| compound | method | remark | theoretical insulator gap [eV] |
|---|---|---|---|
| GaN/a-Ti₀.₈Ga₀.₂O₁.₉ interface | dielectric-dependent PBE0 | a learned potential made the glass | 4.834 |
| ML MoTe₂/a-Nd₂O₃ interface | dielectric-dependent PBE0 | a learned potential made the glass; this method failed its lab check; 4f levels left out | 4.952 |
| 4H-SiC/a-Hf₀.₉Nb₀.₁O₂.₀₅ interface | dielectric-dependent PBE0 | a learned potential made the glass | 5.882 |
| Si/a-Zr₀.₇Er₀.₃O₁.₈₅ interface | dielectric-dependent PBE0 | a learned potential made the glass; this method failed its lab check; 4f levels left out | 5.775 |
| InAs/a-Si₀.₇Sr₀.₃O₁.₇ interface | dielectric-dependent PBE0 | a learned potential made the glass; this method failed its lab check | 7.923 |
| InP/a-Al₀.₇Si₀.₃O₁.₆₅ interface | dielectric-dependent PBE0 | a learned potential made the glass; this method failed its lab check | 7.867 |
| GaN/a-Mg₀.₉Ta₀.₁O₀.₈₄N₀.₂₁ interface | dielectric-dependent PBE0 | a learned potential made the glass | 4.460 |
| GaN/a-Ca₀.₈Sc₀.₂O₁.₁ interface | dielectric-dependent PBE0 | a learned potential made the glass | 5.098 |
| 4H-SiC/a-Zr₀.₈Hf₀.₂O₂ interface | dielectric-dependent PBE0 | a learned potential made the glass | 5.525 |
| 4H-SiC/a-B₀.₆Zn₀.₄O₁.₃ interface | dielectric-dependent PBE0 | a learned potential made the glass | 6.875 |
| amorphous B0.8Ge0.2O1.6 on 4H-SiC | dielectric-dependent PBE0 | a learned potential made the glass | 9.447 |
| 4H-SiC/a-Be₀.₈La₀.₂O₀.₆₇N₀.₂₉ interface | dielectric-dependent PBE0 | a learned potential made the glass | 5.141 |
| InGaP₂/a-Si₀.₈Mg₀.₂O₁.₈ interface | dielectric-dependent PBE0 | a learned potential made the glass; this method failed its lab check | 8.707 |
| amorphous Si0.6La0.4O1.8 on Si | dielectric-dependent PBE0 | a learned potential made the glass; this method failed its lab check | 7.354 |
| SiGe/a-Al₀.₇Y₀.₃O₁.₅ interface | dielectric-dependent PBE0 | a learned potential made the glass; this method failed its lab check | 6.580 |
| GaN/a-Zn₀.₆Sc₀.₄O₁.₂ interface | dielectric-dependent PBE0 | a learned potential made the glass | 4.380 |
| amorphous Ti0.9Dy0.1O1.95 on GaN | dielectric-dependent PBE0 | a learned potential made the glass; 4f levels left out | 4.556 |
| GaN/a-Ti₀.₇Zr₀.₃O₂ interface | dielectric-dependent PBE0 | a learned potential made the glass | 4.609 |
| 4H-SiC/a-HoYO₃ interface | dielectric-dependent PBE0 | a learned potential made the glass; 4f levels left out | 5.662 |
| GaN/a-DyO₁.₀₉N₀.₂₇ interface | dielectric-dependent PBE0 | a learned potential made the glass; 4f levels left out | 3.726 |
| 4H-SiC/a-AlBO₃ interface | dielectric-dependent PBE0 | a learned potential made the glass | 8.483 |
| GaN/a-La₀.₈Sc₀.₂O₁.₅ interface | dielectric-dependent PBE0 | a learned potential made the glass | 5.325 |
| 4H-SiC/a-Y₀.₇Zr₀.₃O₁.₆₅ interface | dielectric-dependent PBE0 | a learned potential made the glass | 6.030 |
| GaN/a-Al₀.₇Sm₀.₃O₁.₅ interface | dielectric-dependent PBE0 | a learned potential made the glass; 4f levels left out | 6.583 |
| GaN/a-Zr₀.₈Dy₀.₂O₁.₉ interface | dielectric-dependent PBE0 | a learned potential made the glass; 4f levels left out | 5.569 |
| amorphous La2Sr2O5 on GaN | dielectric-dependent PBE0 | a learned potential made the glass | 4.542 |
| SiGe/a-Hf₀.₈Si₀.₂O₂ interface | dielectric-dependent PBE0 | a learned potential made the glass; this method failed its lab check | 6.599 |
| 4H-SiC/a-Al₀.₈Ca₀.₂O₀.₈₅N₀.₃₇ interface | dielectric-dependent PBE0 | a learned potential made the glass | 5.005 |
| GaN/a-Mg₀.₆Ta₀.₄O₁.₆ interface | dielectric-dependent PBE0 | a learned potential made the glass | 6.569 |
| 4H-SiC/a-Sr₀.₈Al₀.₂O₀.₆₇N₀.₂₉ interface | dielectric-dependent PBE0 | a learned potential made the glass | 2.840 |
| amorphous Ga0.7Ti0.3O1.65 on GaN | dielectric-dependent PBE0 | a learned potential made the glass | 5.225 |
| SiGe₃/a-Si₀.₆Pr₀.₄O₁.₈ interface | dielectric-dependent PBE0 | a learned potential made the glass; this method failed its lab check; 4f levels left out | 7.192 |